Compound & Case & Method & Remark & Result \\
\hline
Ga substituting for As near the interface of Al2O3 on In0.5Ga0.5As(110) & 3.1 Å deep in In0.5Ga0.5As, measured from interface 1 (upper (110) face of In0.5Ga0.5As against Al2O3), 2 Ga + 2 In neighbours & TASK & one site in one model; one charge is only metastable; the same calculation in HSE06 missed its lab check & trap energy ET − EV for the +2/+1 transition, with respect to the In0.5Ga0.5As valence band -0.25 eV; trap energy ET − EV for the +2/0 transition, with respect to the In0.5Ga0.5As valence band -0.24 eV; trap energy ET − EV for the +1/0 transition, with respect to the In0.5Ga0.5As valence band -0.23 eV \\
an In vacancy near the interface of pseudomorphic In0.5Ga0.5As on InP(001) & 5.1 Å into the In0.5Ga0.5As from interface 1, at a site bonded to 4 As & HISS & one site in one model; one charge is only metastable; the defect moves or rebonds away from this site; not converged with the cell's size; the same calculation in HSE06 missed its lab check & trap energy ET − EV for the +1/0 transition, with respect to the In0.5Ga0.5As valence band 1.06 eV \\